DFT results

MgCa3B8O16 in Pc by DFT (r2SCAN) => theoretical band gap E_g 6.34 eV
ordered Ge0.75Si0.25S2 in C2 by DD-RSH-CAM with spin-orbit coupling => theoretical band gap E_g 3.36 eV